With r2SCAN+rVV10, we obtain for Zn/Si co-substituted Al0.67Sc0.33N in the layered hexagonal phase, kept flat, with cation-site fractions of 4.17% and 4.17%, respectively (zero pressure, one Al28Sc16Si2Zn2N48 SQS) an ECN(Al) of 4.5, a mean bond length around Al of 1.972 Å, an ECN(Sc) of 4.8, a mean bond length around Sc of 2.110 Å, an ECN(Si) of 4.4 and a mean bond length around Si of 1.858 Å.

Calculations on rocksalt-structured AlN with 4.17% of its cation sites taken by B and 4.17% by Y (zero pressure, one Al44B2Y2N48 SQS) with r2SCAN+rVV10 yield an ECN(Al) of 5.7, a mean bond length around Al of 2.025 Å, an ECN(Y) of 6.0, a mean bond length around Y of 2.217 Å, an ECN(B) of 3.0 and a mean bond length around B of 1.491 Å.

With r2SCAN+rVV10, we obtain for In-Gd codoped zincblende AlN with 8.33% and 8.33% of the cations replaced, respectively (zero pressure, one Al40In4Gd4N48 SQS) an ECN(Al) of 4.0, a mean bond length around Al of 1.905 Å, an ECN(Gd) of 4.0, a mean bond length around Gd of 2.217 Å, an ECN(In) of 4.0 and a mean bond length around In of 2.132 Å.